| Crystal | Symmetry | Method | Refractive index at long wavelengths | Electronic permittivity | Refractive index at 589 nm | Birefringence at long wavelengths | Birefringence at 589 nm | Abbe number |
|---|---|---|---|---|---|---|---|---|
| W₂CrLi₄SbO₁₂ | P1 | r²SCAN+U shifted to the HSE06 gap | 2.19 | 4.79 | 2.27 | 0.051 | 0.063 | 19 |